1. rubidium cadmium plutonium chloride (RbCd2PuCl8) in P-1, triclinic: r2SCAN+rVV10 nearest neighbours (Cd–Cl) 2.53 Å, nearest neighbours (Pu–Cl) 2.71 Å, nearest neighbours (Rb–Cl) 3.16 Å